Cd5Sn3Se8 [R-3m], -3% biaxial strain in the (0001) plane by HSE → calculated band gap 0.00 eV
Be2SeS [Cmmm] by B1WC → atomic volume 16.1 Å3/atom
GaNi<sub>4</sub>Y [Cmmm, #65], on the lattice of YNi4Si by HSE → lowest optical phonon frequency at Γ (imaginary shown as negative) 107.8 cm⁻¹
BiGaMg [F-43m, #216] by TM → ΔE<sub>f</sub> 0.01 eV per atom
AuPt<sub>2</sub>Hf [P4/mmm, #123] by r²SCAN → lowest optical phonon frequency at Γ (imaginary shown as negative) 80.00 cm⁻¹
Sn<sub>2</sub>YMg [P4/mmm, #123] by PET-MAD-S 1.6 (machine-learned potential) → atomic volume 24.5 Å3/atom
InAuSc<sub>2</sub> [P4/mmm, #123] by GGA-PBEsol → calculated band gap 0.00 eV
AlNi<sub>2</sub>Pd [P4/mmm, #123], -0.5% uniaxial strain along [001] by r²SCAN (remark: without LO-TO splitting) → highest Γ-point phonon frequency 307 cm⁻¹